Within DFT-PBEsol, the (10-10) facet of Ti5Ta (space group P-62m) (17.4 Å thick film) is found to have a work function φ of 3.27 eV.